Calculated properties

| Compound | Space group | Case | Functional | Remark | Result |
|---|---|---|---|---|---|
| Rb2TeO2F4 | I4/m | uniaxial [001] strain of -0.8% | PBEsol | - | static εr 5.6 |
| Ca2NaPO | P4/mmm | - | PBEsol | - | θD from elastic constants 537.9 K |
| magnesium lead tin telluride (MgPb3Sn2Te6) | C2/m | - | r2SCAN+rVV10 | - | mean atomic volume 32.0 Å^3/atom |
| SrPt5 | P6/mmm | +2.4% biaxial strain in the (10-10) plane | PBEsol | - | density of electronic states g(E) within roughly 0.2 eV on either side of the Fermi level 0.632 states/eV per atom; elastic strain energy 20.60 meV per atom; mean in-plane normal stress in the tension-positive convention 7.322 GPa |
| ordered In0.5Ga0.5Y2Sb3 | Cm | - | r2SCAN | - | lowest optical phonon frequency at Γ (imaginary shown as negative) 26.62 cm⁻¹ |
| Sr2CdSb2 | Cmc21 | +1% uniaxial strain along [001] | r2SCAN | - | mean atomic volume 34.3 Å^3/atom |
| tantalum tungsten vanadium sulfide (TaWV2S8) | P3m1 | - | r2SCAN+rVV10 | - | calculated E_gap 0.00 eV |
| LuSb2O4Cl | P4/mmm | (100)-plane biaxial strain: +2.4%, cell clamped out of plane | MACE-MPA-0 (machine-learned potential) | - | elastic strain energy 9.392 meV per atom; mean in-plane normal stress in the tension-positive convention 3.926 GPa |
| ordered Ba0.5Sr0.5AgAs | P-3m1 | - | HISS | - | calculated E_gap 0.80 eV |
| NbRh2Zn | P4/mmm | - | PBEsol | without LO-TO splitting | maximum zone-center phonon frequency (no LO-TO splitting) 220 cm⁻¹ |
| SnCdAsSb | R3m | - | PET-OMat-S (machine-learned potential) | - | formation energy from the elements -0.06 eV/atom |
| Ti2Ta2Mo | P-1 | - | optPBE-vdW | - | mean atomic volume 17.3 Å^3/atom |
| gallium telluride (Ga2Te3) | I41md | +0.75% equibiaxial strain in (001) | PBEsol | - | calculated direct gap Eg,dir 1.091 eV |
| Cs2Fr3HBr4 | C2/m | - | r2SCAN | - | me* 0.59 m0 |
| W3Ge2Si4 | C222 | - | PBEsol | - | calculated E_gap 0.00 eV |
| TiSiTa2C4 | P2/m | - | PBEsol | - | bulk modulus B0 289 GPa |